Task: estimate the r2SCAN+rVV10 result for the band of the antisymmetric C-H stretch of CH3 bonded to N (the lower in wavenumber of 2 such; 2 modes per cell) at the reacting site before the step O-Hf(C5H5)(NMe2)(OH)* + H2O → O-Hf(C5H5)(OH)2* + HNMe2 (earlier: HfCp(NMe2)3 binds at O-H and loses NMe2 as HNMe2, then H2O replaces the grafted group's NMe2 with OH, releasing HNMe2) on Q³ α-cristobalite SiO2(101) surface (4.9 SiOH nm⁻²) (1.6 nm² cell) (remark: such values missed their lab check in r2SCAN+rVV10).
Answer: minimum harmonic wavenumber among the band's modes 2991 cm-1 and position of the band's highest-lying mode in the harmonic approximation 3001 cm-1